Calculated properties

Zn3Al2Te6 in R3
functional: MACE-MPA-0 (machine-learned potential)
lowest optical phonon frequency at Γ (imaginary shown as negative): 42.46 1/cm

In2AlGaS4 in Cm, biaxially strained by +0.5% in the (010) plane
functional: DFT (PBEsol)
lowest optical phonon frequency at Γ (imaginary shown as negative): 19.05 1/cm
average high-frequency dielectric constant: 9.322
zero-frequency electronic refractive index (directional average): 3.053